The reaction O-H* + MoO2Cl2 → O-MoO2Cl* + HCl at a full inhibitor layer of pyrrole (bound by pyrrole + OH* → C4H4N* + H2O; 2.7 per nm²) on amorphous Al2O3 with 7.2 OH/nm² (supercell area 1.11 nm², p_gas = 10 Pa) was studied in transition-state theory on rev-vdW-DF2//r²SCAN+rVV10 (remark: not checked against measurements; one patch of a glass that a learned potential made; the slab has a lower form; with estimated vibrations), where its activation energy for reaction out of the adsorbed state from the Arrhenius equation at 400 °C equals 1.20 eV, its log10 of the forward rate constant from the adsorbed state (s⁻¹) at 400 °C equals 4.3, its log10 of the back-reaction rate constant in s⁻¹ at 400 °C equals 10.0 and its log10 of the reactive sticking probability at 400 °C equals -6.2.

The reaction HfCl4 → HfCl3* + Cl* at a full inhibitor layer of iodoethane (bound by EtI → C2H4* + I* + ½ H2; 2.5 per nm²) on bare Ru(0001) (1.57 nm² cell, gas at 10 Pa) was studied in transition-state theory on rev-vdW-DF2//r²SCAN+rVV10 (remark: not checked against measurements; an unconfirmed saddle; the inhibitors move aside, over an unknown barrier; with estimated vibrations), where its activation energy for reaction out of the adsorbed state from the Arrhenius equation at 250 °C equals 0.90 eV, its log10 of the forward rate constant from the adsorbed state (s⁻¹) at 250 °C equals 4.4, its log10 of the back-reaction rate constant in s⁻¹ at 250 °C equals 3.3 and its base-10 logarithm of the per-site forward rate in s⁻¹ at 250 °C, assuming no reverse reaction equals -6.5.